Q: What does DFT-PBEsol give for tetragonal CdHg<sub>4</sub>Se<sub>2</sub>Te<sub>3</sub> (space group I-4m2, No. 119)?
A: The Hill shear modulus is 13.78 GPa, the polycrystalline Young's modulus (Hill) is 37.51 GPa, the elastic modulus C<sub>11</sub> is 69.61 GPa, the elastic modulus C<sub>12</sub> is 26.96 GPa, the elastic modulus C<sub>13</sub> is 39.67 GPa and the elastic modulus C<sub>33</sub> is 54.36 GPa.

Q: What does MACE-MPA-0 (machine-learned potential) give for Cu7PtIn (space group Imm2)?
A: The Hill shear modulus is 43.61 GPa, the polycrystalline Young's modulus (Hill) is 117.5 GPa, the Poisson's ratio (Voigt–Reuss–Hill average) is 0.347, the longitudinal sound velocity v<sub>l</sub> (polycrystalline) is 4.255 km s⁻¹, the transverse acoustic velocity v<sub>T</sub> in polycrystalline form is 2.057 km s⁻¹ and the Debye temperature (elastic) is 289.0 K.